Calculated properties

PBEsol predicts that MgTiB4 (space group P6/mmm) has a phonon-limited resistivity at 300 K along the best direction of 5.72 μΩ cm, a ratio of the highest to the lowest resistivity by direction of 3.93, a phonon-limited resistivity at 77 K by Ziman's formula of 0.13 μΩ cm, a rise of the phonon-limited resistivity with temperature at 300 K of 0.625 % per K, a Drude lifetime of the electrons at 300 K of 35.1 fs and a plasma energy in PBEsol of 4.28 eV.

PBEsol gives Sc2AsSe (space group R-3m) a phonon-limited resistivity at 300 K along the best direction of 16.97 μΩ cm, a ratio of the highest to the lowest resistivity by direction of 1.17, a phonon-limited resistivity at 77 K by Ziman's formula of 2.16 μΩ cm, a rise of the phonon-limited resistivity with temperature at 300 K of 0.376 % per K, a Drude lifetime of the electrons at 300 K of 12.1 fs and a plasma energy in PBEsol of 4.77 eV.

r2SCAN predicts that Mo2RuAl4B2 (space group Pmmm) has a phonon-limited resistivity at 300 K along the best direction of 9.58 μΩ cm.

r2SCAN gives Nb2GeSi2As (space group P4mm) (spin-orbit: if heavy) a phonon-limited resistivity at 300 K along the best direction of 18.07 μΩ cm, a ratio of the highest to the lowest resistivity by direction of 3.52, a phonon-limited resistivity at 77 K by Ziman's formula in r2SCAN, with any correction for spin-orbit coupling of 2.50 μΩ cm, a rise of the phonon-limited resistivity with temperature at 300 K in r2SCAN, with any correction for spin-orbit coupling of 0.394 % per K, a Drude lifetime of the electrons at 300 K in r2SCAN, with any correction for spin-orbit coupling of 19.4 fs and a plasma energy in r2SCAN, with any correction for spin-orbit coupling of 3.26 eV.

r2SCAN predicts that SrYZr2N4 (space group R-3m) (spin-orbit: if heavy) has a phonon-limited resistivity at 300 K along the best direction of 21.20 μΩ cm, a ratio of the highest to the lowest resistivity by direction of 1.17, a phonon-limited resistivity at 77 K by Ziman's formula in r2SCAN, with any correction for spin-orbit coupling of 1.43 μΩ cm, a rise of the phonon-limited resistivity with temperature at 300 K in r2SCAN, with any correction for spin-orbit coupling of 0.465 % per K, a Drude lifetime of the electrons at 300 K in r2SCAN, with any correction for spin-orbit coupling of 11.5 fs and a plasma energy in r2SCAN, with any correction for spin-orbit coupling of 4.38 eV.

PBEsol gives CuCr2Te4 (space group Fd-3m) a phonon-limited resistivity at 300 K along the best direction of 59.03 μΩ cm, a mean spin polarisation of a current that phonons alone scatter of -69 %, a size of the mean spin polarisation of a current that phonons alone scatter of 69 % and a largest spin polarisation along any direction of a current that phonons alone scatter of 69 %.

PBEsol gives zirconium silicon selenide (space group P4/nmm) a phonon-limited resistivity at 300 K along the best direction of 16.24 μΩ cm, a ratio of the highest to the lowest resistivity by direction of 3.11, a phonon-limited resistivity at 77 K by Ziman's formula of 2.15 μΩ cm, a rise of the phonon-limited resistivity with temperature at 300 K of 0.399 % per K, a Drude lifetime of the electrons at 300 K of 39.6 fs and a plasma energy in PBEsol of 2.43 eV.

r2SCAN predicts that PtZn4 (space group I4/m) has a phonon-limited resistivity at 300 K along the best direction of 10.27 μΩ cm.